[r2SCAN] Fe1.5Cu1.5Sn in P63/mmc, random alloy: mixing energy = 81.2 meV per atom, interaction parameter Ω = 0.433 eV per shared site, total spin moment per atom = 1.03 Bohr magnetons per atom, ρ = 8.70 g cm⁻³, excess volume relative to Vegard's law = 0.8 %
[r2SCAN] orthorhombic RuErSi in Pnma, (001) slab, Er termination above Si: tensile surface stress τ averaged over in-plane directions = 2.7 N/m
[r2SCAN with HSE06 band edges] orthorhombic PtNa2Se2 in Cmc2_1, H interstitial, Δμ at the growth limit of lowest defect ΔH_f: formation energy in the +1 charge state with the Fermi level at the valence band maximum = 0.84 eV, formation energy in the 0 charge state with the Fermi level at the valence band maximum = 1.97 eV, formation energy in the -1 charge state with the Fermi level at the valence band maximum = 2.61 eV
[r2SCAN+rVV10 with HSE06 band edges] orthorhombic ZnCdSe2 in Pmn2_1, F incorporated on the Se sublattice, lattice site 2a (0 0.1 0.61), growth environment most favourable for its incorporation: energy of defect formation with the Fermi level at the gap centre = 0.71 eV
[PBE0] wurtzite BeO in P6_3mc, complex formed by the H interstitial and a vacant Be site: (+1/0) CTL above the VBM = 1.26 eV, (0/-1) CTL above the VBM = 1.95 eV, (-1/-3) CTL above the VBM = 8.26 eV
[r2SCAN with HSE06 band edges] orthorhombic Lu3B5O12 in Pmna, C incorporated on the O sublattice, 4g (0.25, 0.66, 0.25) (remark: further charges may be stable): (0/-1) CTL above the VBM = 2.69 eV, (0/-1) CTL below the CBM = 4.47 eV, (-1/-2) CTL above the VBM = 4.49 eV, (-1/-2) CTL below the CBM = 2.68 eV
[PBE0] 2H-AlN, complex formed by a vacant N site and Si incorporated on the Al sublattice (remark: Si_Al–v_N(+4) may not be converged): association energy for (Si_Al–Va_N)•••• from Si_Al• + Va_N••• (positive = bound) = -1.61 eV
[HSE06] hexagonal Ru2SrO6 in P6_3/mcm, (0001) slab, half a plane of Sr termination above 3 O, from the bulk band edges: EA = 2.3 eV